Relaxed structures from a DFT study of these cases:
- atomic F on the Ti(0001) surface; 1.9 F atoms/nm²
- subsurface interstitial F under the Ti(0001) surface; 1.9 F atoms/nm²
- inward diffusion of F at the Ti(0001) surface; 1.9 F atoms/nm²
- outward diffusion of F at the Ti(0001) surface; 1.9 F atoms/nm²
- the transition state for diffusion of F into the Ti(0001) surface; 1.9 F atoms/nm²

They can include metastable forms, forms that only their symmetry keeps from distorting, and reference structures, such as a clean host or a free molecule. Many lattices were held, and may come from another functional. Learned potentials proposed many of the starting structures, and made any amorphous part.

A slab (1 F and 42 Ti atoms), relaxed in rev-vdW-DF2 with the first 14 atoms held:
43
Lattice="7.7096 0 0 -3.8548 6.6767 0 0 0 25" pbc="T T F"
Ti 6.058 0.318 5.5
Ti 1.101 1.272 5.5
Ti 3.855 2.225 5.5
Ti -1.101 3.179 5.5
Ti 1.652 4.133 5.5
Ti 4.405 5.087 5.5
Ti -0.551 6.041 5.5
Ti 4.406 0.636 7.805
Ti -0.551 1.59 7.805
Ti 2.203 2.543 7.805
Ti 4.956 3.497 7.805
Ti 0 4.451 7.805
Ti 2.753 5.405 7.805
Ti -2.203 6.359 7.805
Ti 6.053 0.327 10.134
Ti 1.1 1.264 10.144
Ti 3.85 2.23 10.144
Ti -1.101 3.179 10.142
Ti 1.648 4.124 10.134
Ti 4.416 5.087 10.133
Ti -0.543 6.043 10.144
Ti 4.402 0.645 12.445
Ti -0.534 1.579 12.429
Ti 2.2 2.534 12.446
Ti 4.941 3.49 12.428
Ti 0.004 4.469 12.429
Ti 2.755 5.404 12.394
Ti -2.192 6.358 12.446
Ti -1.099 3.181 14.728
Ti 6.026 0.295 14.759
Ti 1.126 1.278 14.847
Ti 3.855 2.206 14.848
Ti 1.691 4.114 14.759
Ti 4.407 5.128 14.76
Ti -0.564 6.058 14.846
Ti -0.624 1.594 16.898
Ti 5.003 3.563 16.902
Ti 0.039 4.385 16.899
Ti 2.758 5.405 16.928
Ti 4.436 0.628 17.022
Ti 2.2 2.571 17.022
Ti -2.219 6.34 17.023
F 2.757 0.955 18.228

A slab (1 F and 42 Ti atoms), relaxed in rev-vdW-DF2 with the first 14 atoms held:
43
Lattice="7.7096 0 0 -3.8548 6.6767 0 0 0 25" pbc="T T F"
Ti 6.058 0.318 5.5
Ti 1.101 1.272 5.5
Ti 3.855 2.225 5.5
Ti -1.101 3.179 5.5
Ti 1.652 4.133 5.5
Ti 4.405 5.087 5.5
Ti -0.551 6.041 5.5
Ti 4.406 0.636 7.805
Ti -0.551 1.59 7.805
Ti 2.203 2.543 7.805
Ti 4.956 3.497 7.805
Ti 0 4.451 7.805
Ti 2.753 5.405 7.805
Ti -2.203 6.359 7.805
Ti 6.06 0.32 10.141
Ti 1.102 1.267 10.141
Ti 3.854 2.225 10.143
Ti -1.104 3.18 10.14
Ti 1.652 4.131 10.141
Ti 4.401 5.087 10.141
Ti -0.55 6.042 10.141
Ti 4.399 0.652 12.441
Ti -0.54 1.602 12.425
Ti 2.218 2.538 12.44
Ti 4.942 3.483 12.441
Ti -0.002 4.45 12.428
Ti 2.734 5.408 12.425
Ti -2.199 6.34 12.425
Ti 6.033 0.342 14.763
Ti 1.132 1.274 14.763
Ti -1.154 3.246 14.79
Ti 1.615 4.052 14.79
Ti 4.391 5.052 14.764
Ti -0.468 6.048 14.79
Ti 3.852 2.222 14.878
Ti -0.526 1.616 16.857
Ti 2.713 5.411 16.857
Ti -2.193 6.317 16.857
Ti -0.001 4.448 16.971
Ti 4.417 0.657 17.084
Ti 2.216 2.516 17.082
Ti 4.927 3.492 17.083
F 3.852 2.223 18.383

A slab (1 F and 42 Ti atoms), relaxed in rev-vdW-DF2 with the first 14 atoms held:
43
Lattice="7.7096 0 0 -3.8548 6.6767 0 0 0 25" pbc="T T F"
Ti 6.058 0.318 5.5
Ti 1.101 1.272 5.5
Ti 3.855 2.225 5.5
Ti -1.101 3.179 5.5
Ti 1.652 4.133 5.5
Ti 4.405 5.087 5.5
Ti -0.551 6.041 5.5
Ti 4.406 0.636 7.805
Ti -0.551 1.59 7.805
Ti 2.203 2.543 7.805
Ti 4.956 3.497 7.805
Ti 0 4.451 7.805
Ti 2.753 5.405 7.805
Ti -2.203 6.359 7.805
Ti 6.059 0.318 10.132
Ti 1.114 1.271 10.14
Ti 3.85 2.235 10.14
Ti -1.103 3.182 10.136
Ti 1.648 4.123 10.14
Ti 4.41 5.089 10.137
Ti -0.55 6.037 10.137
Ti 4.408 0.632 12.427
Ti -0.551 1.593 12.428
Ti 2.761 5.408 12.428
Ti 2.206 2.545 12.451
Ti 4.964 3.497 12.457
Ti 0.003 4.455 12.459
Ti -2.202 6.356 12.458
Ti 6.065 0.322 14.778
Ti 1.065 1.249 14.771
Ti 3.905 2.208 14.771
Ti -1.044 3.138 14.771
Ti 1.654 4.187 14.773
Ti 4.346 5.064 14.772
Ti -0.532 6.112 14.772
F -1.646 4.773 16.009
Ti 2.209 2.546 16.911
Ti 4.409 0.625 17.005
Ti -0.556 1.604 17.006
Ti 2.771 5.414 17.004
Ti 4.877 3.357 17.119
Ti 0.171 4.446 17.12
Ti -2.281 6.51 17.116

A slab (1 F and 42 Ti atoms), relaxed in rev-vdW-DF2 with the first 14 atoms held:
43
Lattice="7.7096 0 0 -3.8548 6.6767 0 0 0 25" pbc="T T F"
Ti 6.058 0.318 5.5
Ti 1.101 1.272 5.5
Ti 3.855 2.225 5.5
Ti -1.101 3.179 5.5
Ti 1.652 4.133 5.5
Ti 4.405 5.087 5.5
Ti -0.551 6.041 5.5
Ti 4.406 0.636 7.805
Ti -0.551 1.59 7.805
Ti 2.203 2.543 7.805
Ti 4.956 3.497 7.805
Ti 0 4.451 7.805
Ti 2.753 5.405 7.805
Ti -2.203 6.359 7.805
Ti 6.035 0.289 10.129
Ti 3.888 2.222 10.129
Ti -0.565 6.073 10.129
Ti 1.098 1.255 10.165
Ti -1.117 3.19 10.166
Ti 1.667 4.138 10.165
Ti 4.404 5.087 10.153
Ti 4.404 0.635 12.44
Ti -0.613 1.537 12.386
Ti 2.276 2.515 12.387
Ti -0.016 4.527 12.387
Ti 4.938 3.506 12.467
Ti 2.767 5.411 12.466
Ti -2.206 6.339 12.466
F 0.547 2.859 13.642
Ti 6.052 0.246 14.847
Ti 3.911 2.252 14.848
Ti -0.609 6.072 14.846
Ti 1.125 1.197 14.936
Ti -1.177 3.187 14.938
Ti 1.699 4.185 14.937
Ti 4.404 5.083 14.935
Ti 4.403 0.631 16.98
Ti -0.577 1.55 17.007
Ti 2.241 2.534 17.009
Ti -0.019 4.484 17.006
Ti 4.928 3.494 17.135
Ti 2.766 5.42 17.136
Ti -2.194 6.331 17.135

A slab (1 F and 42 Ti atoms), relaxed in rev-vdW-DF2 with the first 14 atoms held:
43
Lattice="7.7096 0 0 -3.8548 6.6767 0 0 0 25" pbc="T T F"
Ti 6.058 0.318 5.5
Ti 1.101 1.272 5.5
Ti 3.855 2.225 5.5
Ti -1.101 3.179 5.5
Ti 1.652 4.133 5.5
Ti 4.405 5.087 5.5
Ti -0.551 6.041 5.5
Ti 4.406 0.636 7.805
Ti -0.551 1.59 7.805
Ti 2.203 2.543 7.805
Ti 4.956 3.497 7.805
Ti 0 4.451 7.805
Ti 2.753 5.405 7.805
Ti -2.203 6.359 7.805
Ti 6.032 0.326 10.124
Ti 1.671 4.153 10.123
Ti -0.543 6.015 10.124
Ti 1.103 1.271 10.152
Ti 3.89 2.213 10.153
Ti -1.106 3.217 10.153
Ti 4.378 5.064 10.154
F 1.103 1.272 12.418
Ti -0.857 1.6 12.45
Ti 2.368 2.804 12.448
Ti 4.33 0.56 12.476
Ti 4.958 3.495 12.465
Ti 0.103 4.422 12.476
Ti 2.725 5.507 12.475
Ti -2.061 6.085 12.45
Ti 1.106 1.27 14.783
Ti 3.894 2.182 14.838
Ti -1.081 3.231 14.838
Ti 4.353 5.075 14.837
Ti 6.033 0.325 14.865
Ti 1.675 4.151 14.866
Ti -0.54 6.011 14.866
Ti 4.391 0.62 17.046
Ti -0.517 1.601 16.959
Ti 2.2 2.509 16.96
Ti 4.958 3.496 16.97
Ti 0.022 4.443 17.048
Ti 2.75 5.425 17.046
Ti -2.228 6.378 16.958

A slab (1 F and 42 Ti atoms), relaxed in rev-vdW-DF2 with the first 14 atoms held:
43
Lattice="7.7096 0 0 -3.8548 6.6767 0 0 0 25" pbc="T T F"
Ti 6.058 0.318 5.5
Ti 1.101 1.272 5.5
Ti 3.855 2.225 5.5
Ti -1.101 3.179 5.5
Ti 1.652 4.133 5.5
Ti 4.405 5.087 5.5
Ti -0.551 6.041 5.5
Ti 4.406 0.636 7.805
Ti -0.551 1.59 7.805
Ti 2.203 2.543 7.805
Ti 4.956 3.497 7.805
Ti 0 4.451 7.805
Ti 2.753 5.405 7.805
Ti -2.203 6.359 7.805
Ti 6.061 0.321 10.132
Ti 3.856 2.223 10.132
Ti -1.104 3.181 10.132
Ti 1.653 4.134 10.138
Ti 1.116 1.265 10.164
Ti 4.405 5.103 10.164
Ti -0.564 6.032 10.163
Ti 4.437 0.629 12.435
Ti -0.557 1.623 12.437
Ti 2.251 2.567 12.437
Ti 4.935 3.478 12.436
Ti -0.005 4.403 12.437
Ti 2.713 5.438 12.437
Ti -2.202 6.361 12.441
Ti 6.145 0.413 14.841
Ti 0.96 1.557 14.793
Ti 3.891 2.112 14.839
Ti -1.217 3.217 14.842
Ti 1.652 4.138 14.768
Ti 4.233 4.827 14.792
Ti -0.232 6.031 14.794
F -2.2 6.362 14.814
Ti -2.201 6.36 16.933
Ti 2.235 2.562 16.976
Ti -0.001 4.427 16.98
Ti 2.73 5.431 16.979
Ti 4.415 0.61 17.065
Ti -0.523 1.616 17.065
Ti 4.927 3.513 17.063

A slab (1 F and 42 Ti atoms), relaxed in rev-vdW-DF2 with the first 14 atoms held:
43
Lattice="7.7096 0 0 -3.8548 6.6767 0 0 0 25" pbc="T T F"
Ti 6.058 0.318 5.5
Ti 1.101 1.272 5.5
Ti 3.855 2.225 5.5
Ti -1.101 3.179 5.5
Ti 1.652 4.133 5.5
Ti 4.405 5.087 5.5
Ti -0.551 6.041 5.5
Ti 4.406 0.636 7.805
Ti -0.551 1.59 7.805
Ti 2.203 2.543 7.805
Ti 4.956 3.497 7.805
Ti 0 4.451 7.805
Ti 2.753 5.405 7.805
Ti -2.203 6.359 7.805
Ti 6.06 0.32 10.131
Ti 1.111 1.273 10.142
Ti 3.847 2.237 10.141
Ti -1.104 3.184 10.139
Ti 1.645 4.123 10.143
Ti 4.407 5.088 10.132
Ti -0.551 6.034 10.136
Ti 4.403 0.631 12.428
Ti -0.565 1.59 12.429
Ti 2.762 5.407 12.427
Ti 2.203 2.538 12.452
Ti 4.961 3.502 12.458
Ti 0.002 4.457 12.465
Ti -2.208 6.351 12.455
Ti 6.012 0.296 14.783
Ti 1.041 1.233 14.762
Ti 3.917 2.202 14.769
Ti -1.054 3.142 14.776
Ti 1.664 4.177 14.771
Ti 4.34 5.082 14.768
Ti -0.565 6.142 14.775
F -1.652 4.772 16.013
Ti 2.19 2.526 16.894
Ti 4.394 0.634 17.038
Ti -0.57 1.59 16.982
Ti 2.778 5.418 17.024
Ti 4.834 3.386 17.113
Ti 0.183 4.493 17.085
Ti -2.292 6.506 17.152

A slab (1 F and 42 Ti atoms), relaxed in rev-vdW-DF2 with the first 14 atoms held:
43
Lattice="7.7096 0 0 -3.8548 6.6767 0 0 0 25" pbc="T T F"
Ti 6.058 0.318 5.5
Ti 1.101 1.272 5.5
Ti 3.855 2.225 5.5
Ti -1.101 3.179 5.5
Ti 1.652 4.133 5.5
Ti 4.405 5.087 5.5
Ti -0.551 6.041 5.5
Ti 4.406 0.636 7.805
Ti -0.551 1.59 7.805
Ti 2.203 2.543 7.805
Ti 4.956 3.497 7.805
Ti 0 4.451 7.805
Ti 2.753 5.405 7.805
Ti -2.203 6.359 7.805
Ti 6.058 0.318 10.141
Ti 1.095 1.262 10.135
Ti 3.864 2.224 10.135
Ti -1.094 3.18 10.145
Ti 1.646 4.141 10.134
Ti 4.405 5.077 10.143
Ti -0.555 6.044 10.143
Ti 4.386 0.625 12.429
Ti -0.549 1.605 12.431
Ti 2.2 2.543 12.394
Ti 4.97 3.498 12.447
Ti -0.007 4.456 12.446
Ti 2.765 5.388 12.43
Ti -2.209 6.347 12.448
Ti 6.052 0.315 14.727
Ti 1.142 1.245 14.764
Ti 3.855 2.27 14.754
Ti 1.615 4.112 14.761
Ti -0.565 6.014 14.848
Ti -1.112 3.19 14.852
Ti 4.425 5.101 14.852
Ti 4.443 0.702 16.894
Ti -0.517 1.513 16.899
Ti 2.205 2.544 16.924
Ti 2.679 5.411 16.906
Ti 4.939 3.478 17.018
Ti 0.03 4.444 17.024
Ti -2.208 6.385 17.037
F -1.648 4.763 18.233
